amorphous InGaZnO4, O atom (bonded to 1 In, 1 Ga and 2 Zn; 2.68 Å from the defect) at interstitial H (charge +1; as a hydroxyl; nearest metals Zn at 2.3 Å, In at 2.5 Å, Zn at 2.6 Å, Ga at 2.6 Å and Zn at 2.8 Å) | HSE06 on r²SCAN geometries (remark: such values missed their lab check; a learned potential made the glass) | quadrupole coupling C_Q of ¹⁷O 1.27 MHz